Simulation summary

Crystal & Space group & System & Method & Remark & Result \\
\hline
AlIn5TeSe3S2 & - & sheet & HSE06@PBE & doubtful & VBM depth below vacuum 6.19 eV \\
CoNiSi4 & Pmmn & - & MACE-MPA-0 (machine-learned potential) & - & heat of formation -0.45 eV/atom \\